Computed values

| Compound | Space group | Case | Theory | Remark | EA (semi-local DFT) [eV] | Depth of the valence band maximum below the vacuum level in semilocal DFT [eV] |
|---|---|---|---|---|---|---|
| Na3Pr2YO6 | C2/m | (131) surface | r2SCAN+rVV10 | 4f levels left out | 0.19 | 4.76 |
| Cd4AuAl(BF4)4F12 | P-1, #2 | (001)-oriented surface | r2SCAN+rVV10 | - | 8.85 | 11.03 |
| NaLi5MgTe4 | R3m, #160 | (11-20)-oriented surface | r2SCAN+rVV10 | - | 2.75 | 4.51 |
| ordered AgBiSe0.5S1.5 | Imm2, #44 | (010)-oriented surface | r2SCAN+rVV10 | the crystal distorts in a learned potential | 4.16 | 4.35 |